First-principles data

We ran PET-OMat-S (machine-learned potential) on InGaSb2 in P3m1 and found that its lowest Γ-point phonon frequency excluding acoustic modes (imaginary reported as negative) is 31.99 cm⁻¹.
When tetragonal LaNaTi₂O₆ in P4/mmm, #123 is calculated with GGA-PBE, the density ρ is 4.925 g/cm³, the average distance from each atom to its closest neighbor is 2.098 Å, the cell length a is 3.892 Å, the cell parameter along the c axis is 7.871 Å and the ⟨dNN⟩ (Na site, 12-fold coordination) is 2.827 Å.
We ran rSCAN on Sc2ZrAs2S2 in Pmmm (+3% biaxial strain in the (010) plane) and found that its near-Fermi-level density of states (DOS, window half-width ≈ 0.2 eV) is 0.380 states/eV per atom.
When tetragonal LaPd₂P₂ in I4/mmm, #139 (biaxial ε∥ = +3.6%, (001) plane) is calculated with GGA-PBEsol, the near-Fermi-level density of states (DOS, window half-width ≈ 0.2 eV) is 0.323 states/eV per atom, the E(ε) − E(0) is 21.67 meV per atom and the average in-plane stress (σxx + σyy)/2 (tensile > 0) is 5.488 GPa.
When rhombohedral AuInO₂ in R3̄m, #166 (-2% uniaxial strain parallel to [112̄0]) is calculated with PET-MAD-S 1.6 (machine-learned potential), the atomic volume is 14.6 Å³/atom.
We ran LDA on B2NSb in Cmm2 and found that its near-Fermi-level density of states (DOS, window half-width ≈ 0.2 eV) is 0.235 states/eV per atom and its Fermi-surface average of vF is 6.508 10⁵ m/s.
We ran GFN1-xTB (tight binding) on monoclinic HfTi₃O₈ in Cm, #8 (biaxial ε∥ = -2%, (100) plane) (remark: doubtful) and found that its reciprocal of the direction-averaged inverse hole effective mass is 4.585 m0.
We ran MACE-MPA-0 (machine-learned potential) on TiTaCo6 in P4/mmm (+4.5% biaxial strain in the (100) plane) and found that its atomic volume is 12.3 Å³/atom.
We ran GGA-PBEsol on rhombohedral W₂Rh₂C in R3̄m, #166 (biaxial ε∥ = -2.25%, (0001) plane) and found that its near-Fermi-level density of states (DOS, window half-width ≈ 0.2 eV) is 0.677 states/eV per atom, its E(ε) − E(0) is 22.02 meV per atom and its average in-plane stress (σxx + σyy)/2 (tensile > 0) is -13.24 GPa.
When tetragonal BaMnPBi in I4/mmm, #139 is calculated with GGA-PBE, the ΔHf is -0.64 eV per atom.
We ran GGA-PBEsol on hexagonal BiVAs₂Cl₂ in P6̄m2, #187 and found that its net magnetization is 0.14 μB/atom.
When cubic ZrNi₄Zn in F4̄3m, #216 ((110) biaxial strain, ε∥ = +1.6%, ε⊥ = 0) is calculated with PET-OMat-S (machine-learned potential), the E(ε) − E(0) is 7.509 meV per atom and the average in-plane stress (σxx + σyy)/2 (tensile > 0) is 5.622 GPa.
When D03 Mn₃Ge is calculated with LDA (VWN) (remark: doubtful), the near-Fermi-level density of states (DOS, window half-width ≈ 0.2 eV) is 0.828 states/eV per atom, the Fermi-surface average of vF is 1.769 10⁵ m/s, the spin polarization P close to the Fermi level is 84.62 % and the maximum spin magnetic moment on a single atom is 2.533 Bohr magnetons. In experiments on Mn3Ge (D0_19, P63/mmc), the ordered moment is 2.4 μB (for Mn, 77 K, composition Mn3.4Ge).
When orthorhombic WMo in Cmmm, #65 is calculated with GGA-PBEsol, the atomic volume is 15.5 Å³/atom.
We ran rSCAN on cubic BaZrO3 in Pm-3m and found that its calculated direct band gap is 4.028 eV. Experiment gives BaZrO3 (Pm-3m) a smallest direct gap of 5.3 eV (cubic perovskite, Gamma-Gamma).
We ran GGA-PBE on orthorhombic K₃RbSeTe₄ in Imm2, #44 (biaxial ε∥ = -0.5%, (001) plane) and found that its cell length a is 10.25 Å, its b-axis lattice constant is 10.32 Å, its cell parameter along the c axis is 14.67 Å, its density ρ is 3.392 g/cm³, its average distance from each atom to its closest neighbor is 3.081 Å and its minimum first-shell coordination distance d_min of Rb is 3.531 Å.
We ran SevenNet-0 (machine-learned potential) on orthorhombic LaThW₂B₈ in Amm2, #38 (biaxial ε∥ = -0.75%, (001) plane) and found that its E(ε) − E(0) is 1.084 meV per atom and its average in-plane stress (σxx + σyy)/2 (tensile > 0) is -2.048 GPa.
We ran GGA-PBE on monoclinic Mn₃FeSb₄ in P2/m, #10 and found that its atomic volume is 19.6 Å³/atom.
When Cu3CoNi2P3 in Amm2 is calculated with GGA-PBEsol, the DOS(EF) is 0.526 states/eV per atom.
When tetragonal NaHgP in P4/nmm, #129 is calculated with GGA-PBE, the lowest Γ-point phonon frequency excluding acoustic modes (imaginary reported as negative) is 34.60 cm⁻¹.
When orthorhombic Mg₂CdAsP in Pmm2, #25 (-3.6% uniaxial strain parallel to [010]) is calculated with GGA-PBE (remark: doubtful: the average over energy may be far from the value at the Fermi level itself, and can even change the other way), the near-Fermi-level density of states (DOS, window half-width ≈ 0.4 eV) is 0.144 states/eV per atom.
We ran r²SCAN on trigonal YIn₂N₃ in P3̄m1, #164 and found that its atomic volume is 13.3 Å³/atom.
We ran PW91 on Ti3Mo5CN7 in Cm and found that its near-Fermi-level density of states (DOS, window half-width ≈ 0.4 eV) is 0.404 states/eV per atom.
When tetragonal SnSi₃Ge₄ in P4̄m2, #115 (+0.8% uniaxial strain parallel to [001]) is calculated with GFN1-xTB (tight binding), the E(ε) − E(0) is 0.317 meV per atom and the σ (uniaxial, tension positive) is 0.521 GPa.
We ran WC on cubic niobium mononitride (pressure: 2.5 GPa) and found that its Fermi-surface average of vF is 8.750 10⁵ m/s.
When monoclinic SnGe₃Se₃Te in Pm, #6 (+1.8% shear deformation between [100] and [010]) is calculated with HSE06@PBE, the calculated direct band gap is 0.881 eV.
We ran SevenNet-0 (machine-learned potential) on hexagonal NaZnSn in P6₃/mmc, #194 (remark: doubtful: it relaxed to a cell whose proportions differ from the given one's by over 8%) and found that its atomic volume is 22.6 Å³/atom.
We ran r²SCAN on CoAg2Cu in P-6m2 and found that its near-Fermi-level density of states (DOS, window half-width ≈ 0.2 eV) is 0.431 states/eV per atom, its Fermi-surface average of vF is 6.516 10⁵ m/s, its spin polarization P close to the Fermi level is -37.49 % and its maximum spin magnetic moment on a single atom is 2.101 Bohr magnetons.
When a two-dimensional structure of MoSe₂ (molybdenum diselenide) (in-plane εxx = εyy = +1.5%) is calculated with r²SCAN (remark: doubtful), the reciprocal of the direction-averaged inverse hole effective mass is 0.560 m0.
We ran r²SCAN on rhombohedral GaBiO₃ in R3̄c, #167 and found that its reciprocal of the direction-averaged inverse hole effective mass is 0.991 m0.
We ran GGA-PBEsol on orthorhombic Pb₄Cd₂Se₄TeS in Amm2, #38 and found that its density ρ is 7.806 g/cm³, its average distance from each atom to its closest neighbor is 2.806 Å, its cell length a is 6.068 Å, its b-axis lattice constant is 6.064 Å, its cell parameter along the c axis is 17.68 Å and its ⟨dNN⟩ (Cd site, 6-fold coordination) is 2.940 Å.
When cubic TiAs (titanium arsenide) in Fm3̄m, #225 is calculated with AM05, the second-order elastic constant C44 is 40.41 GPa, the polycrystalline Poisson's ratio ν (Hill average) is 0.275, the longitudinal sound speed in the polycrystalline material is 5.986 km s⁻¹, the polycrystalline transverse sound velocity is 3.336 km s⁻¹ and the θD^el is 432.2 K.